{"compound": "Be5Te3Se2", "space_group": "I-4m2", "system": "(101) surface", "method": "r2SCAN+rVV10", "surface energy σ [J m-2]": 0.7}